When off-center O on the Si site in RhSi (#198) is calculated with LAK + defect scattering theory (remark: not checked against measurements; only the initial slope, as a whole at.% may add far less), the specific residual resistivity (dilute limit) is 523 μΩ cm per at.%.
We ran r2SCAN+rVV10//rev-vdW-DF2 on the reaction Ru(EtCp)(dmpd)* + H* → Ru(dmpd)* + EtCpH* on Ru(0001) (EtCpH: 1-ethylcyclopentadiene, dmpd: 2,4-dimethylpentadienyl) (remark: this method puts whole depositions too far uphill; an adsorbed state has a lower form, perhaps behind a barrier) and found that its energy of reaction with all species adsorbed separately is -1.93 eV.
We ran r2SCAN on an O atom (bonded to 1 In and 3 Zn; 2.86 Å from the defect) at interstitial H (charge -1; as a hydroxyl; nearest metals Ga at 2.3 Å, Ga at 2.3 Å, Zn at 2.4 Å, Zn at 2.5 Å and In at 3.2 Å) in a-InGaZnO4 model prepared by cooling at 270 K/ps (remark: such values missed their lab check; a learned potential made the glass; metals trap two of the electrons, and in HSE06 such forms are almost never as stable as charge +1; includes a lasting rearrangement of the glass) and found that its electric quadrupole coupling constant C_Q of the O-17 nucleus is 2.72 MHz and its quadrupolar asymmetry parameter ηQ is 0.38.
We ran rev-vdW-DF2//r2SCAN+rVV10 on the reaction O-SiMe3* + N2O → O-SiMe2(OMe)* + N2 (oxidant's insertion; following O-H* + SiMe3(NMe2) → O-SiMe3* + HNMe2; the grafted Si is bonded to one O of the surface) on α-cristobalite SiO2(101) surface with a single-silanol density of 4.9 nm⁻² (cell cross-section 1.63 nm² parallel to the surface) (remark: not checked against measurements) and found that its surface reaction barrier from the adsorbed reactant, E_act is 2.48 eV, its ETS − E(separated reactants) is 2.25 eV, its energy barrier of the reverse surface reaction, from adsorbed products is 5.26 eV and its energetic span of the reaction path, desorption included (largest rise from any state to a later one) is 2.48 eV.
When a slab model of the orthorhombic Pca21 ZrO2 (101) surface (free-standing, 8 cation layers) (bulk P along [001], NH-substituted surfaces (1 O replaced per 37 Å² on each)) is calculated with PBEsol on r2SCAN+rVV10 geometries (remark: not checked against measurements; includes the effect of the field from its faces' net charge; it may have no barrier to the lower form; only metastable), the surface excess energy per unit area, averaged over the top and bottom surfaces and referenced to the crystal and free NH3 and H2O at 0 K is 2.203 J m-2, the E_rel w.r.t. bulk monoclinic P21/c, NH3(g) and H2O(g) at 0 K is 689.6 meV per cation and the energy per O-to-NH exchange on the clean film by reaction with NH3 and loss of H2O (products minus reactants) is 0.970 eV.
When a C atom (in C2H5; bonded to 2 H and C, and to Ge of the surface) of reacted ZnEt2 (split into C2H5Zn (on Ge) and C2H5 (on Ge)) on pristine p(2×2)-reconstructed Ge(100) with buckled dimers (adsorbed at an areal density of 0.78/nm²) is calculated with r2SCAN ΔSCF on r2SCAN+rVV10 geometries (remark: not checked against measurements; other products may be lower), the core-level C 1s binding-energy shift (relative to C bonded to 2 H, C and Zn in gaseous ZnEt2) is -0.56 eV, the initial-state part of the C 1s shift (relative to C bonded to 2 H, C and Zn in gaseous ZnEt2) is 1.41 eV and the final-state (screening) part of the C 1s shift (relative to C bonded to 2 H, C and Zn in gaseous ZnEt2) is -1.97 eV.
We ran transition-state theory on rev-vdW-DF2//r2SCAN+rVV10 on RuO4 adsorbed on a full inhibitor layer of trichloro(propyl)silane (bound by Si(nPr)Cl3 → SiC3H7Cl2* + Cl*; 1.7 per nm²) on pristine TiN(100) (in-plane cell area 1.78 nm², pressure of the gas 10 Pa) (remark: not checked against measurements; its electronic state is in doubt; with estimated vibrations) and found that its log10 θeq of the intact molecule at 250 °C, neglecting reactions is 0.0.
We ran rev-vdW-DF2 on CF3 adsorbed on bare C54-TiSi2(001) (coverage 0.64 per nm², intact) (remark: not checked against measurements; the thin slab distorts; the surface is metastable, as it has a lower form) and found that its binding energy to the surface (negative if bound) is -2.69 eV.
When the band of the symmetric Si-C stretch of CH3 bonded to Si (one mode per cell) at the reacting site after the step SiMe3(NMe2) → SiMe3* + NMe2* on adsorbate-free monoclinic HfO2(-111) (cell covering 1.3 square nanometres) is calculated with rev-vdW-DF2 (remark: the product may have lower forms), the average length of the stretching bonds is 1.877 angstrom.
When the F-O complex (off-center substitutional F at the Mo site, interstitial O) in Mo (#229) (108-site cell, pair separation 2.23 Å, no common host neighbours, F with 3 and O with 5 Mo neighbours) is calculated with PBEsol on rescaled r2SCAN geometries (remark: not checked against measurements; may include binding to the vacancy beside F; the interaction reaches far, so further shells and periodic images may matter), the binding energy of the complex (positive if association is favoured) is 2.142 eV.
When substitutional B on the Zn site in zinc-blende SeZn (#216) (1E20 defects/cc, defect charge +1, free-carrier scattering off) is calculated with r2SCAN + T-matrix and Boltzmann transport (remark: this method missed its lab check on dopants that give free carriers; the defect's scattering is probably a little low), the lattice thermal conductivity κL at room temperature for a boundary mean free path of 20 nm is 3.50 W/(m·K), the lattice thermal conductivity κL at room temperature for a boundary mean free path of 100 nm is 6.58 W/(m·K) and the lattice thermal conductivity κL at room temperature for a boundary mean free path of 1000 nm is 10.9 W/(m·K).
We ran LAK with a full core hole on r2SCAN geometries on an O atom (neighbours In at 2.16 Å (which has 5 O), In at 2.20 Å (5 O), In at 2.22 Å (5 O), In at 2.28 Å (6 O); 2.6 Å from the defect) at an O vacancy (charge +2; the missing O was bonded to 3 In; nearest metals In at 2.2 Å, In at 2.6 Å, In at 2.7 Å, In at 3.4 Å and In at 3.7 Å) in a-In2O3 (remark: such values missed their lab check; a learned potential made the glass; includes a lasting rearrangement of the glass) and found that its O K-edge absorption onset shift relative to the same atom without the defect is -0.62 eV and its O K-edge XANES centroid shift (same atom, with defect minus without) is 0.30 eV.
When Si in place of one Co atom 0.7 Å below the Si-terminated CoSi2(111) surface is calculated with RPBE on rescaled rev-vdW-DF2 geometries (remark: the same calculation in rev-vdW-DF2 missed its lab check on pure metals; the thin clean slab is slightly more stable with its upper planes slid), the reaction energy for substituting Si for Co, consuming solid Si and forming ferromagnetic solid Co is 0.94 eV and the seg. energy (ref. like site at depth 3.8 Å, negative favors this site) is -0.82 eV.
We ran r2SCAN+rVV10 on GaN (wurtzite), Be content 25% and Sn content 25% of cation sites (zero external stress, random alloy modelled by one Ga24Be12Sn12N48 SQS) (remark: not checked against measurements) and found that its squared thickness-mode coupling factor k_t² is 3.2 %.
We ran LDA on r2SCAN+rVV10 geometries on a shorted capacitor of polar (Pca21) Hf0.5Zr0.5O2 (001) between Ti-ended TiN(111) electrodes (8 cation planes thick, ordered alloy, rock-salt TiN strained to fit the film, abrupt single-domain model, polarization counted from cubic fluorite, with 1/6 O removed for each outermost cation at its top interface) (remark: not checked against measurements) and found that its energy difference between polarization states (up minus down) is 0.15 J m-2.
We ran r2SCAN+rVV10 on a C atom (in C5H7O2; bonded to H and 2 C, and to Si of the surface) of reacted acetylacetone (enol) (split into C5H7O2 (on N and Si) and H (on N)) on pristine β-Si3N4(0001) (adsorbed at an areal density of 0.67/nm²) (remark: the surface is metastable, as it has a lower form; other products may be lower) and found that its bond distance R(C–H) is 1.09 angstrom, its smallest bond length d(C–C) is 1.57 angstrom, its max. C-C bond distance is 1.63 angstrom, its r(C_ads–Si_surf) is 1.89 angstrom and its Δz above the uppermost heavy atom of the adsorbate-free surface is 1.1 angstrom.
We ran optB88-vdW on rev-vdW-DF2 geometries on an ordered monolayer of the phosphonic acid C10H6F17O3P (R-PO(OH)2 → RPO3H* + ½ H2, R = 1H,1H,2H,2H-perfluorodecyl) on adsorbate-free Cu(111) surface (molecules packed at 2.6 per nm², 1 to a cell) (remark: not checked against measurements; noisy by about 0.05 eV) and found that its substrate work function before coating is 5.09 eV.
We ran r2SCAN on an O atom (bonded to 3 In; 2.97 Å from the defect) at interstitial H (charge -1; as H on metal; nearest metals In at 1.8 Å, Ga at 2.3 Å, Ga at 2.7 Å, Zn at 2.8 Å and Zn at 3.0 Å) in amorphous phase of In-Ga-Zn-O with 4:2:3 cation stoichiometry (remark: such values missed their lab check; a learned potential made the glass; usually not the lowest form at this charge) and found that its electric quadrupole coupling constant C_Q of the O-17 nucleus is 5.39 MHz and its quadrupolar asymmetry parameter ηQ is 0.09.
When MoCl4Br → MoCl3Br + Cl (gas phase) is calculated with r2SCAN-D4//ωB97X-D3(BJ) (remark: not checked against measurements), the D_0 is 2.08 eV.
We ran LAK on r2SCAN geometries on an H atom (neighbours Zn at 1.66 Å (which has 4 O), In at 1.81 Å (4 O); nearest O at 2.44 and 2.62 Å) at an O vacancy holding one H (charge -1; as H on metal; the missing O was bonded to 1 In, 1 Ga and 1 Zn; nearest metals In at 2.0 Å, Zn at 2.1 Å, Ga at 2.6 Å, Ga at 3.2 Å and Zn at 3.5 Å) in amorphous phase of In-Ga-Zn-O with 1:2:1 cation stoichiometry (remark: such values missed their lab check, which had only other elements; a learned potential made the glass; metals trap two of the electrons, and in HSE06 such forms are almost never as stable as charge +1; includes a lasting rearrangement of the glass) and found that its nuclear quadrupole coupling constant C_Q of ²H is 0.090 MHz and its quadrupolar asymmetry parameter ηQ is 0.09.
When hydroxylated wurtzite ZnO(10-10) with 3.0 terminal OH, 3.0 bridging OH and 3.0 H2O per nm², with N2H4 adsorbed (0.75 intact molecules per nm²) is calculated with r2SCAN+rVV10, the sum of the net atomic Bader charges over the adsorbate is 0.09 e and the adsorption-induced change in vacuum level, ΔE_vac is -0.30 eV.
When vacancy-assisted Zn migration in NiSi (#62) (at a Si lattice site with a paired Si vacancy, cell axes ordered b < a < c) is calculated with r2SCAN (remark: not checked against measurements; activation energies built on it missed their lab check), the migration energy along [010] is 1.33 eV, the upper bound on the migration barrier for three-dimensional diffusion is 1.53 eV and the peak energy of the highest impurity–vacancy exchange step, measured from the most strongly bound impurity–vacancy pair is 0.51 eV.
We ran r2SCAN+rVV10 on antipolar orthorhombic (Pbca) ZrO2 with Gd on 6.25% of the cation sites and compensating vacancies on 1.56% of the O sites (stress-free, one quasi-random Zr30Gd2O63 cell) and found that its volume per cation site is 34.10 Å^3.
When the aqueous oxidation of the Ge-Ge bond of GeH3-GeH3 (a cluster model of germanium) by HO2⁻ (3 additional explicit water molecules, 1 M etchant, single-step oxidation) is calculated with ωB97M-V/C-PCM//B3LYP-D4 (remark: this method missed its lab check), the ΔG of the reactant complex vs. separated reactants (25 °C) is 28.6 kJ mol⁻¹ and the Gibbs energy ΔG of the post-reactive complex relative to the reactants at infinite separation (25 °C) is -325.3 kJ mol⁻¹.